First-principles data

DFT-r2SCAN gives Cd5S2SeTe2 (R3m, No. 160) a formation enthalpy of -0.67 eV/atom.

DFT-PBEsol predicts that CoCu2 (I4/mmm) has a formation enthalpy of 0.13 eV/atom.

MACE-MPA-0 (machine-learned potential) gives Zr2NbN3 (C2/c, No. 15) a formation enthalpy of -1.49 eV/atom.

DFT-r2SCAN gives SnTiC2 (R-3m) (remark: doubtful: it includes the strain energy of another functional's geometry) a formation enthalpy of 0.34 eV/atom.

DFT-PBEsol predicts that Li2TaNbO6 (C2/m, No. 12) has a formation enthalpy of -2.68 eV/atom.

DFT-PBE gives La8N4S3Se3 (Pm, No. 6) (remark: doubtful: it includes the strain energy of another functional's geometry) a formation enthalpy of -1.87 eV/atom.

DFT-r2SCAN gives SiGe (Cc) (remark: doubtful: it includes the strain energy of another functional's geometry) a formation enthalpy of 0.02 eV/atom.

PET-OMat-S (machine-learned potential) gives Cd3Zn2S5 (R3m, No. 160) a formation enthalpy of -0.69 eV/atom.